Simulation summary

Crystal; Space group; Case; observed; Theory; Remark; Result
Dy4VMn3BeB15; Pm; double counting: fixed, bands: r2scan, kelvin: 600; -; r2SCAN+DMFT at 600 K with a fixed double counting; -; "relative change in resistivity for a tenfold reduction in the assumed scattering rate 45 %; κel (DMFT, PM phase, T = 600 K) 3.9 W/(m K)"
Ba4Mn2O7; Cmce; temperature: 300; -; r2SCAN; without scattering by spins; "lattice thermal conductivity along the most conductive direction at 300 K (BTE, r2SCAN) 5.77 W/(m K); isotropic average of the lattice thermal conductivity tensor at 300 K without isotopic disorder (phonon Boltzmann equation, r2SCAN meta-GGA) 5.37 W/(m K); r2SCAN-BTE κl ∥ a at 300 K 4.55 W/(m K); b-axis lattice thermal conductivity at 300 K from the Boltzmann transport equation with r2SCAN 5.77 W/(m K); κL,c(300 K) from DFT (r2SCAN) + phonon BTE 5.75 W/(m K)"
beta-NaFeO2-type MgSnN2; -; -; -; r2SCAN; -; "modulus of rigidity 67 GPa; Young's modulus of elasticity 171 GPa"
Ag2MgAl2Se5; P2_1; temperature: 300; -; r2SCAN+rVV10; -; κL,c(300 K) from DFT (r2SCAN) + phonon BTE 0.38 W/(m K)
NaGa4N4H; P3m1; temperature: 300; -; Boltzmann equation in r2SCAN; -; "directionally averaged lattice thermal conductivity κL at 300 K from the r2SCAN phonon BTE 39.49 W/(m K); smallest principal value of the lattice thermal conductivity tensor at 300 K calculated with the r²SCAN functional 4.20 W/(m K); maximum-to-minimum directional phonon thermal conductivity ratio at 300 K from the r²SCAN functional 13.6; r2SCAN average phonon linewidth-to-frequency ratio at 300 K 0.5 %; ratio of coherence conductivity κc to total lattice thermal conductivity κL at 300 K (BTE with the r2SCAN functional) 0.45 %"
Gd9Ti6TaO28; P1; -; -; r2SCAN; -; frequency of the softest optical mode at the Brillouin-zone center 35 cm^-1
Hf2CN; P4/mmm; spin-orbit: if heavy; -; the Boltzmann equation for a metal (on r2SCAN's electron-phonon coupling, with PBEsol's spin-orbit correction); -; "phonon-limited electrical resistivity at 300 K 12.51 μΩ·cm; minimum over directions of the phonon-limited resistivity ρ at 300 K (r2SCAN, with SOC correction if any) 11.24 μΩ·cm; r2SCAN electrical resistivity anisotropy ratio (max/min, including any SOC correction) 1.18; electron λ_mfp (300 K, r2SCAN, any SOC correction applied) 9.5 nm; Drude momentum relaxation time of electrons at 300 K in r2SCAN, with any spin-orbit coupling correction included 9.1 fs; ρ(300 K) for 8 nm × 8 nm wire (r2SCAN, SOC-corrected where applicable) 18.4 μΩ·cm"
Be6TiGe2O12; P-1; -; -; HSE06; -; calculated bandgap 5.93 eV
ordered Sc0.5Al0.5N; Pmc2_1; -; -; r2SCAN; -; "maximum thickness-extensional electromechanical coupling k_t² 34.1 %; piezoelectric charge coefficient d33 along the direction of its maximum 70.7 pC/N; piezoelectric coefficient e33 along the direction of its maximum 3.21 C m⁻²; max. clamped-film piezoelectric constant e31,f 4.34 C m⁻²; maximum piezoelectric voltage constant g33 175.2 mV m/N; maximum energy harvesting figure of merit e31,f²/ε 88.8 GPa"
SrSn3S4; R3; -; -; r2SCANh; without LO-TO splitting; ω_max(Γ) 272 cm^-1
BeMoO4; F-43m; -; -; HSE06; -; calculated bandgap 5.64 eV
K2FeO4; Pnma; -; density = 2.829 g/cm³; r2SCAN+U; -; "D_calc 2.89 g/cm³; energy relative to the most stable decomposition products 73 meV per atom"
LuCuZn2Te3Se; R3m; -; -; r2SCAN+rVV10; -; calculated bandgap 0.96 eV
PtIr2OsP4Te4; P1; temperature: 300; -; r2SCAN; -; "κL,c(300 K) from DFT (r2SCAN) + phonon BTE 24.87 W/(m K); lattice thermal conductivity enhancement on isotopic purification at 300 K (r2SCAN) 6.5 %"
KN3H; P1; -; -; HSEsol; -; magnetic moment per atom 0.00 μB per atom
CaB2C14; Cmmm; -; -; r2SCAN; -; magnetic moment per atom 0.00 μB per atom